With r2SCAN+rVV10, we obtain for ZrCp(NMe2)3 adsorbed on hydroxylated monoclinic HfO2(-111), with 2.3 terminal OH and 2.3 bridging OH per nm² (coverage 0.76 per nm², intact) a shortest adsorbate–surface N–Hf distance of 2.41 Å, a min. d(H···N), H-bond with surface O-H as the donor of 2.28 Å, a largest change in Zr-N bond length on adsorption of 0.211 Å, a largest change in C-N bond length on adsorption of 0.041 Å and a largest change in Zr-C bond length on adsorption of -0.034 Å.